First-principles data

| formula | system | theory | remark | result |
|---|---|---|---|---|
| near-interfacial O_i defect in an a-Al<sub>2</sub>O<sub>3</sub>/a-InGa<sub>3</sub>Zn<sub>2</sub>O<sub>8</sub> stack | 0.9 Å into the amorphous InGa3Zn2O8 from interface 2, bonded to 1 Al + 1 Ga + 1 O at charge +2, bonded to 1 Ga + 1 In + 1 Zn at charge -2 | r2SCAN meta-GGA | one site in one model; a metastable level in HSE06; the glass itself may hold the carrier; includes a wider rearrangement of the stack; the defect moves or rebonds away from this site; not converged with the cell's size; its depth differs with its charge; the same calculation in HSE06 missed its lab check | E<sub>t</sub> − E<sub>v</sub> (0/-1), a-InGa<sub>3</sub>Zn<sub>2</sub>O<sub>8</sub> 0.70 eV; E<sub>t</sub> − E<sub>v</sub> (-1/-2), a-InGa<sub>3</sub>Zn<sub>2</sub>O<sub>8</sub> 0.46 eV |
| oxygen vacancy near the a-HfO<sub>2</sub>/a-InGa<sub>3</sub>Zn<sub>2</sub>O<sub>8</sub> interface | mixed Ga/In coordination (1 Ga, 2 In), 4.1 Å inside a-InGa<sub>3</sub>Zn<sub>2</sub>O<sub>8</sub> from interface 1 | TASK | one site in one model; the glass itself may hold the carrier; a nearby site is lower; a lower structure may be missing; the same calculation in HSE06 missed its lab check | E<sub>t</sub> − E<sub>v</sub> (+2/0), a-InGa<sub>3</sub>Zn<sub>2</sub>O<sub>8</sub> 2.24 eV |